Computed values

Al3CuP2Te2 (space group P-4m2) | r2SCAN | cell volume per atom 24 Å³ per atom
HfCuAl5 (space group P4/mmm) | PET-OMat-S (machine-learned potential) (remark: without LO-TO splitting) | maximum zone-center phonon frequency (no LO-TO splitting) 322 cm-1
BaO8TiV2 (space group C2/m) | SevenNet-l3i5+D3(BJ) (machine-learned potential) | G_H 27.69 GPa | VRH Young's modulus 69.66 GPa | polycrystalline Poisson's ratio ν (Hill average) 0.258 | isotropic aggregate V_P 4.796 km s⁻¹ | v_t (polycrystal) 2.741 km s⁻¹ | Debye temperature Θ_D from the average sound velocity 363.0 K
ordered Cs0.5K0.25Rb0.25CaSb (space group I4mm), -1.5% [100] uniaxial strain | LDA | cell volume per atom 38 Å³ per atom
Sc4RuCo (space group I422) | HSE06 | E_f -0.3 eV/atom
ordered Mg1.5Zn0.5PtSi (space group P3m1) | r2SCAN (remark: doubtful) | ρ_c (phonon-limited, 300 K) 111.0 uOhm cm
S4Se2Sn2Zr (space group Cm), under biaxial strain of -0.75% in the (010) plane | r²SCAN50 | calculated direct gap E_g,dir 4.047 eV
Mg2SnGeN4 (space group Pmn21), -1.5% uniaxial strain along [100] | r2SCAN | a-axis length 6.434 Å | lattice constant b 5.881 Å | lattice parameter c 5.344 Å | volumetric mass density 4.861 g/cm^3 | mean nearest-neighbor separation 1.935 Å | shortest Ge–X distance (X in the first shell) 1.859 Å